Simulation summary

compound, space group, system, method, result
Nb2Se5, C2/m, -, r²SCAN, mass per unit volume 3.999 g cm⁻³; ⟨dNN⟩ 2.416 Å; lattice constant a 10.09 Å; unit-cell edge length b 8.756 Å; cell length c 6.822 Å; β (conventional cell) 126.9 degrees
Bi3SbS3Te3, Pm, -, ωB97X, calculated electronic band gap 4.73 eV
yttrium vanadate (YVO4), I4_1/a, using the ScVO4 cell parameters, r²SCAN, ⟨dNN⟩ 1.793 Å; avg. NN distance at the Y site (8 neighbors) 2.257 Å
ordered InAs0.2Sb0.8, Cm, -, PET-MAD-S 1.6+D3(BJ) (machine-learned potential), mean atomic volume 33.0 A^3/atom